{"compound": "amorphous form of Ga₂O₃", "system": "O atom (bonded to 3 Ga; 2.43 Å from the defect) at interstitial H (charge -1; as H on metal; nearest metals Ga at 1.5 Å, Ga at 1.9 Å, Ga at 2.9 Å, Ga at 3.2 Å and Ga at 3.3 Å)", "method": "LAK on r2SCAN geometries", "remark": "such values missed their lab check; a learned potential made the glass; usually not the lowest form at this charge", "¹⁷O QCC (C_Q) [MHz]": 3.52}
{"compound": "amorphous 4:2:3 indium-gallium-zinc oxide", "system": "O atom (neighbours In at 2.07 Å (which has 5 O), In at 2.12 Å (6 O), In at 2.14 Å (6 O)), quenched structure 3, no defects", "method": "LAK ΔSCF on r2SCAN geometries", "remark": "not checked against measurements; a learned potential made the glass", "O 1s core-level shift (CLS) from the mean O binding energy in the pristine film [eV]": -0.74}
{"compound": "amorphous In-Zn mixed oxide with a molar In-to-Zn ratio of 2:1", "system": "O atom (bonded to 3 In; 2.72 Å from the defect) at an O vacancy holding two H (charge +2; as one H on metal and a hydroxyl; the missing O was bonded to 4 In; nearest metals In at 2.1 Å, In at 2.2 Å, In at 2.7 Å, In at 3.1 Å and In at 3.5 Å)", "method": "r2SCAN", "remark": "such values missed their lab check; a learned potential made the glass", "¹⁷O QCC (C_Q) [MHz]": 4.68, "η_Q": 0.80}
{"compound": "LiF(s)", "space_group": "Fm-3m", "system": "etch reaction LiF(s) + CH3CN(g) → LiF(CH3CN)(g)", "method": "rev-vdW-DF2//r2SCAN+rVV10", "remark": "only r2SCAN+rVV10 has a lab check's verdict", "ΔE_overall per atom removed [eV]": 1.90}
{"compound": "aqueous cleavage of the Sn-O bond of Sn(CH3)(OH)2-OSn(OH)2CH3 (a cluster model of a tin-oxo resist) by water", "system": "microsolvated by 3 additional waters, hydrolysis in pure water", "method": "r2SCAN-D4/SMD//B3LYP-D4", "remark": "this method missed its lab check; the metal has fewer neighbors than in many solids, so may react far more easily than its film; the metal may hold too few waters; ωB97M-V's barriers on metals are below measured ones; forms with a further bridge, which can be much lower, were left out", "largest free energy barrier at 25 °C measured from the reactants or any preceding minimum [kJ/mol]": 15.2, "log₁₀(k_TST/s⁻¹) per bond (pure H₂O, 25 °C)": 10.1}
{"compound": "4H-SiC", "system": "Cᵢ, 4H polytype, charge +1, spin 1/2, about C1 symmetry, nucleus: Si with 4 C at 1.83 to 1.88 Å, 2.58 Å from the atom with the most spin, mean of 2 alike", "method": "HSE06", "remark": "the isotropic part lacks core polarization", "isotropic HFCC of ²⁹Si [MHz]": -66.6, "anisotropic ²⁹Si hyperfine constant b (A∥ = a + 2b) [MHz]": -6.66}
{"compound": "dehydrated a-SiO₂ (strained, exposed Si sites, 1.4 free OH nm⁻²)", "system": "S atom (bonded to 2 H, and to Si of the surface) of intact adsorbed H2S, adsorbed at an areal density of 0.69/nm²", "method": "PBEsol ΔSCF on r2SCAN+rVV10 geometries", "remark": "its lab check passed, but had no case like this; one small patch, and a learned potential made the glass; the surface is metastable, as it has a lower form", "S 2p3/2 core-level binding energy (CLBE, from the surface's pre-adsorption vacuum level, aligned to one measured peak) [eV]": 171.61}
{"compound": "bare Ru(0001)", "system": "reaction HfCpCl3 → C5H4Cl3Hf* + H* (by C-H scission; HfCpCl3 = trichloro(cyclopentadienyl)hafnium), 1.01 nm² cell", "method": "RPBE//r2SCAN+rVV10", "remark": "not checked against measurements", "reaction energy to the adsorbed products relative to the separated reactants (annealed surface) [eV]": 0.05}
{"compound": "the reaction AlH(CH3)Br* → AlHBr* + CH3* on Al-terminated Al3Ta(110)", "method": "rev-vdW-DF2", "remark": "this method missed its lab check; the top lies below the separated reactants or products", "activation energy (E_a) relative to the adsorbed reactant state [eV]": 0.50, "transition-state level on the energy profile, with the gas-phase reactant as zero [eV]": -1.55}
{"compound": "gas-phase reaction GaH2(NEtMe) → GaH3 + MeN=CHMe", "method": "transition-state theory on ωB97M(2)//PBE0-D3(BJ)", "remark": "not checked against measurements", "log10 of the high-pressure-limit rate constant in s⁻¹ at 200 °C": -3.7, "log10 of the high-pressure-limit rate constant in s⁻¹ at 300 °C": -0.8, "log10 of the high-pressure-limit rate constant in s⁻¹ at 400 °C": 1.3}
{"compound": "MgCl₂ (101̄4) surface", "system": "reaction Mg* + en(g) → Mg(en)* (en = ethylenediamine) at a top Mg atom (originally bonded to 5 Cl), 1.56 nm² surface cell", "method": "RPBE//r2SCAN+rVV10", "remark": "not checked against measurements", "energy of reaction for ligand uptake [eV]": -0.99}
{"compound": "gas-phase reaction [ZnH(OH)]2 → 2 ZnH(OH)", "method": "a collision-limit estimate on r2SCAN-D4//PBE0-D3(BJ)", "remark": "not checked against measurements", "log10 of an upper bound on the high-pressure rate constant in s⁻¹ at 200 °C": 0.8, "log10 of an upper bound on the high-pressure rate constant in s⁻¹ at 300 °C": 3.7, "log10 of an upper bound on the high-pressure rate constant in s⁻¹ at 400 °C": 5.7}